DFT results

When the neutral Mn vacancy (V_Mn) in alpha-PbO2-type MnF2 (calculated in a cell of 24 atoms) is calculated with r²SCAN+rVV10, the net spin moment of the cell is 3 μB and the largest spin moment on one atom is 4.388 μB.

We ran r2SCAN meta-GGA on Mg substituting for Si in Co2FeSi in Fm-3m (1 in 8) and found that its net spin moment of the cell is 46 μB and its largest spin moment on one atom is 3.052 μB.

We ran TASK on Te substituting for Cl (Te_Cl) in a sheet of HfS2Cl2 (site fraction 1/12) and found that its net spin moment of the cell is 1 μB and its largest spin moment on one atom is 0.512 μB.

We ran vdW-DF2 on C substituting for O (C_O) (site 4 of 5) in triclinic CaGe2O5 (10% C doping) and found that its net spin moment of the cell is 2 μB and its largest spin moment on one atom is 1.552 μB.

When a neutral B interstitial in VB2F8 in C2/m (33-atom cell) is calculated with r²SCAN+rVV10, the net spin moment of the cell is 10 μB and the largest spin moment on one atom is 2.507 μB.

We ran TASK on Ba substituting for Cs (Ba_Cs) in cesium telluride (CsTe) in Pbam (25% Ba doping) and found that its net spin moment of the cell is 0.997 μB and its largest spin moment on one atom is 0.275 μB.

When the neutral Cl vacancy (V_Cl) in Cs2TeCl4I2 in I4/mmm (calculated in a cell of 36 atoms) is calculated with DFT (PBEsol), the net spin moment of the cell is 1 μB and the largest spin moment on one atom is 0.328 μB.

When Nb substituting for Si in SrSiO3 in Pm-3m (25% Nb) is calculated with HSE06 hybrid DFT, the net spin moment of the cell is 1 μB and the largest spin moment on one atom is 0.770 μB.

We ran DFT-LDA on V substituting for Ca in Ca2SnO4 in Pbam (1 in 8) and found that its net spin moment of the cell is 2.938 μB and its largest spin moment on one atom is 2.759 μB.

When Ti substituting for Ga (Ti_Ga) in Ga2S2Te in I41md (site fraction 1/12) is calculated with DFT (PBEsol), the net spin moment of the cell is 1 μB and the largest spin moment on one atom is 0.704 μB.

We ran TASK on Re substituting for Mg (Re_Mg) in wolframite-type MgMoO4 in P2/c (site fraction 1/4) (remark: doubtful: the moment doesn't fit the electron count, so bands are partly filled on this k-mesh) and found that its net spin moment of the cell is 2.17 μB and its largest spin moment on one atom is 2.372 μB.

We ran DFT (PBEsol) on a neutral O interstitial (O_i) in Fe2P2O7 in P21/c (calculated in a cell of 44 atoms) and found that its net spin moment of the cell is 34 μB and its largest spin moment on one atom is 3.674 μB.

We ran r²SCAN+D3(BJ) on P substituting for S (P_S) (site 5 of 6) in magnesium cadmium zinc sulfide (Mg3CdZn2S6) in R3m (site fraction 1/18) (remark: doubtful: the moment doesn't fit the electron count, so bands are partly filled on this k-mesh) and found that its net spin moment of the cell is 0.750 μB and its largest spin moment on one atom is 0.243 μB.

We ran DFT (PBEsol) on a neutral Zn-on-Sn antisite (Zn_Sn) in ordered Mg1.5Zn0.5SnO4 in Imm2 (calculated in a cell of 28 atoms) and found that its net spin moment of the cell is 2 μB and its largest spin moment on one atom is 0.320 μB.

When Ti substituting for Sc (Ti_Sc) (4-fold site) in scandium zinc oxide (Sc2ZnO4) in R3m (site fraction 1/8) is calculated with HSE06 hybrid DFT, the net spin moment of the cell is 1 μB and the largest spin moment on one atom is 0.871 μB.

When a neutral Na-on-Hg antisite in NaHgSe in C2/m (24-atom cell) is calculated with r2SCAN meta-GGA, the net spin moment of the cell is 1 μB and the largest spin moment on one atom is 0.300 μB.

When Sb substituting for Te in Li2MgGeTe4 in I-4 (1 in 16) is calculated with DFT (PBEsol), the net spin moment of the cell is 1 μB and the largest spin moment on one atom is 0.271 μB.

When Ti substituting for In (Ti_In) (site 8 of 8) in ordered InAs0.625Sb0.375 in Pm (site fraction 1/16) is calculated with r2SCAN meta-GGA, the net spin moment of the cell is 0.926 μB and the largest spin moment on one atom is 0.817 μB.

When a neutral Tl interstitial (Tl_i) in cesium thallium titanium chloride (Cs2TlTiCl6) in R-3 (calculated in a cell of 30 atoms) is calculated with r²SCAN+rVV10, the net spin moment of the cell is 4 μB and the largest spin moment on one atom is 1.321 μB.

We ran r²SCAN+rVV10 on N substituting for O (site 4 of 4) in RbSO4F in P-1 (1 in 16) and found that its net spin moment of the cell is 1 μB and its largest spin moment on one atom is 0.498 μB.

When Sr substituting for Rb (7-fold site) in Rb2LiAsO4 in P21 (1 in 8) is calculated with r2SCAN meta-GGA, the net spin moment of the cell is 1 μB and the largest spin moment on one atom is 0.249 μB.

When Ta substituting for Zn (Ta_Zn) in wurtzite ZnTe (site fraction 1/18) is calculated with HLE17, the net spin moment of the cell is 2.994 μB and the largest spin moment on one atom is 2.006 μB.

When P substituting for O (site 3 of 6) in VO3 in C2/m (8.33% P) is calculated with r²SCAN+D3(BJ), the net spin moment of the cell is 3 μB and the largest spin moment on one atom is 1.065 μB.

When a neutral Cu vacancy (site 1 of 2) in Zr4FeCu3 in P4/mmm (32-atom cell) is calculated with r2SCAN meta-GGA (remark: doubtful), the net spin moment of the cell is 8.667 μB.

When a neutral Mg vacancy (site 2 of 3) in Mg5Ni3O8 in R-3m (32-atom cell) is calculated with LAK (remark: doubtful: the moment doesn't fit the electron count, so bands are partly filled on this k-mesh), the net spin moment of the cell is 11.88 μB and the largest spin moment on one atom is 1.631 μB.

When the neutral Sr vacancy (V_Sr) in SrCaPI in R3m (calculated in a cell of 28 atoms) is calculated with DFT-LDA, the net spin moment of the cell is 1.995 μB and the largest spin moment on one atom is 0.167 μB.

When the neutral Ga vacancy (V_Ga) (site 5 of 8) in ordered GaP0.125As0.5Sb0.375 in Cm (calculated in a cell of 32 atoms) is calculated with HSE06 hybrid DFT (remark: doubtful), the net spin moment of the cell is 0.500 μB and the largest spin moment on one atom is 0.201 μB.

When Sb substituting for Te (Sb_Te) in a sheet of ordered MoS0.5SeTe0.5 (25% Sb doping) is calculated with TASK, the net spin moment of the cell is 1 μB and the largest spin moment on one atom is 0.333 μB.

When the neutral P vacancy (V_P) (next to 1 Al and 3 Ga) in ordered Ga2.5Al0.5N2P in R3 (calculated in a cell of 24 atoms) is calculated with r²SCAN+D3(BJ)-ATM (remark: doubtful), the net spin moment of the cell is 0.440 μB and the largest spin moment on one atom is 0.036 μB.

When Cl substituting for S (Cl_S) (site 10 of 10) in tantalum sulfide (Ta3S5) in P1 (10% Cl doping) is calculated with r²SCAN+D3(BJ)-ATM, the net spin moment of the cell is 1 μB and the largest spin moment on one atom is 0.547 μB.

We ran EV93 on Te substituting for Cl (Te_Cl) in francium cadmium chloride (FrCdCl3) in P63/mmc (site fraction 1/18) and found that its net spin moment of the cell is 1.001 μB and its largest spin moment on one atom is 0.478 μB.

When Cd substituting for Mn (Cd_Mn) (next to 4 Co and 4 Mn) in Mn-Co-Al compound Mn2CoAl in F-43m (site fraction 1/16) is calculated with mBEEF (remark: doubtful: the run may have ended in a false, metastable or unconverged electronic or spin state), the net spin moment of the cell is 59 μB and the largest spin moment on one atom is 3.601 μB.